crystal	space group	case	functional	formation enthalpy [eV per atom]	experimental value
CuF₄K	I4/mcm	-	HSE06+D3	-2.00	-
Cl₃NaTl₂	I4/mmm	-	r2SCAN+rVV10	-1.47	-
BNaO₂	P2₁/c	-	r²SCAN	-2.39	Na2B2O4 (R-3c): formation enthalpy = -471.8 kcal/mol (298 K)
CuNi₆O₈	Immm	-	r²SCAN	-1.08	-
AlMoO₄	C2/m	-	r²SCAN	-2.61	-
B₃C₁₃Y₄	Pm	-	PBE	-0.18	-
Be₂CSiTa₃	Fd-3m	non-spin-polarized	r²SCAN	-0.43	-
BGa₂Lu₃Mg₃	P-62m	non-spin-polarized	r²SCAN	-0.33	-
CaMgAlF7	Imma	-	r²SCAN	-3.90	-
BaCs₄O₁₂U₃	Im-3m	-	r²SCAN	-2.98	-
LiMnNb₂O₆	R3	-	r²SCAN	-2.59	-
LaZrF7	P21/m	-	r2SCAN+rVV10	-4.28	-